Computed values

Ba4Cu3O6(SeO3) (R3m) by r²SCAN+U → calculated min. direct gap 1.39 eV
HfCu (Cmcm) by r2SCAN meta-GGA → ρ_calc 11.99 g/cc, formation energy with respect to competing phases 54 meV atom⁻¹, cohesion energy 5.29 eV/atom, N(EF) 0.88 per eV per atom
Co7Pt3 (C2/m), neutral Pt vacancy by r2SCAN meta-GGA → total magnetic moment change ΔM upon vacancy formation -0.36 μ_B
V4Sb7Se17 (P1) by r²SCAN+D4 → ρ_calc 5.51 g/cc, N(EF) 0.058 per eV per atom
NaY2O2 (I4/mmm) by r²SCAN+rVV10 (remark: the magnetic order is undecided) → site magnetic moment (max.) 0.10 μ_B, volume magnetization μ0M 0.09 T, magnitude of the spin polarisation P at the Fermi energy 11 %
Ti30WMo6N39 (P-31m) by GGA-PBEsol → V/N 9.5 A^3/atom
LiTi4Ta14Re16Bi4 (P4/mmm) by r2SCAN meta-GGA → enthalpy of formation -0.44 eV/atom
Mg3Sc4O6N2 (I4/mmm) by r2SCAN meta-GGA → enthalpy of formation -2.95 eV/atom
Cs2PbHf2O6 (P21) by r2SCAN meta-GGA → net magnetic moment μ 0.00 μB per atom
RbGaTe2 (I4/mcm) by r²SCAN+rVV10 → bulk modulus 22 GPa
MnFe2Co3 (P-3m1), (11-20)-oriented surface by r2SCAN meta-GGA → surface energy σ 2.72 J/m^2
BaPdPt2 (R-3m), (10-14)-oriented surface by GGA-PBEsol → surface energy σ 1.26 J/m^2